Simulation summary

tetragonal Sc-Co-Ni compound Sc5Co4Ni (P4/mmm, #123), +2.4% uniaxial strain along [100] by r2SCAN → total magnetic moment per atom 0.12 Bohr magnetons per atom